compound & symmetry & case & theory & result \\
\hline
IrReY & Imma, no. 74 & treated as non-magnetic & r2SCAN & ρ 14.19 g/cm³; cohesion energy 6.82 eV atom⁻¹; total density of states (TDOS) at E$_{F}$ 0.85 per eV per atom \\
AcRa$_{2}$SbO$_{6}$ & I4/m, no. 87 & - & PBEsol & atomic volume 17 Å³ per atom \\
TaZrN$_{3}$ & Pnma, no. 62 & gap: HSE06, wavelength: 589, thickness: 500 & r2SCAN with independent particles and HSE06's gap, where absorption reaches 1 per μm & photon energy at which the absorption coefficient reaches 1 μm⁻¹ 2.34 eV \\
ThPbF$_{6}$ & P$\bar{6}$m2, no. 187 & - & HSE06 & magnetic moment per atom 0.0 μB/atom \\
MnNi$_{2}$CaO$_{6}$ & C2, no. 5 & - & r2SCAN & formation energy -1.8 eV atom⁻¹ \\
Cs2Te & Pnma & - & DD-r2SCANH with spin-orbit coupling & E$_{g}$^dir − E$_{g}$ (DD-r2SCANH) 0.00 eV \\
RuNiKO$_{4}$ & P$\bar{1}$, no. 2 & transition: Curie & r2SCAN disordered spins, mean field & mean-field Curie temperature from disordered local moments 414 K \\
AuBiGd$_{2}$O$_{6}$ & P$\bar{1}$, no. 2 & - & r2SCAN & largest local moment 6.84 Bohr magnetons; magnetization 0.00 T; FM stabilisation energy against the most favourable competing order -2 meV per magnetic atom \\